CuCd2GaS4 (Cm) by HSE06 + SOC -> thermopower S (undoped, T = 600 K) -639 μV K⁻¹, thermopower S (undoped, T = 900 K) -438 μV K⁻¹
AgCd2AlTe4 (I-42m) by r2SCAN and r2SCAN+rVV10 -> max. EO coefficient r_ij 5.70 pm/V, max. electro-optic FOM (n³r) 118 pm/V, maximum electro-optic figure of merit n³r/ε (ε along the field) 11.6 pm/V
alpha-BeH2 (Ibam) by r2SCAN meta-GGA -> constant-volume specific heat (Cv, 298 K) 2.60 J/g·K
Ga2SiSe (I-42d) by HSE06 + SOC -> intrinsic charge-carrier density (n_i, 900 K) 2.6e+15 cm⁻³
Mg2Ta2O7 (P-1), at 300 K by r2SCAN meta-GGA -> median mean free path of heat carriers 12 nm, median velocity of the phonons responsible for heat conduction 2.7 km s⁻¹, median lifetime of the phonons responsible for heat conduction 4.6 ps
Pd3PtS4 (P4_2/m), conduction electrons by r2SCAN + SOC (remark: The undoped crystal's own electrons and holes change the coefficient by 10 μV/K or more up to 10¹⁹ per cm³ at 300 K, up to 10²⁰ at 600 K and up to 10²⁰ at 900 K, and the second set's often at heavier doping and lower temperature too. Those values hang on the gap, and on giving electrons and holes the same relaxation time. r2SCAN usually makes a gap too narrow. HSE06 gives these bands a gap of 0.76 eV) -> max. power factor/τ (Seebeck magnitude ≥ 100 μV/K, T = 300 K) 3.3 ×10¹⁰ W/(m K² s), max. power factor/τ (Seebeck magnitude ≥ 100 μV/K, T = 600 K) 17 ×10¹⁰ W/(m K² s)
AlSbSe3 (Cmc2_1) by r2SCAN and r2SCAN+rVV10 -> wavenumber of the highest-lying longitudinal polar phonon 438 cm⁻¹
Ag2MgF8 (P2_1/c) by r2SCAN meta-GGA (remark: without LO-TO splitting) -> highest optical phonon frequency at Γ 642 cm⁻¹
Ca2InN (Cmcm) by HSE06 + SOC -> intrinsic electrical conductivity in the c direction divided by the relaxation time at 300 K 130 ×10¹⁸ per Ω m s, intrinsic electrical conductivity in the c direction divided by the relaxation time at 600 K 130 ×10¹⁸ per Ω m s, intrinsic electrical conductivity in the c direction divided by the relaxation time at 900 K 130 ×10¹⁸ per Ω m s
Dy2OS2 (P2_1/c) by r2SCAN meta-GGA -> optical dielectric constant 5.82, ionic dielectric constant 10.6, refraction index 2.41, birefringence Δn 0.089, reflectance R (hν < E_g) 0.171, α_e 14.1 Å³ per formula unit
Cu2ZnSnTe2Se2 (Fmm2) by r2SCAN+rVV10 -> computed band gap including spin-orbit coupling 0.00 eV
NdBi2O4Cl (P4/mmm) by r2SCAN meta-GGA (remark: 4f levels left out) -> formation energy relative to the convex hull 0.0 meV/atom, ρ_calc 7.85 g cm⁻³, formation energy with SOC -2.076 eV/atom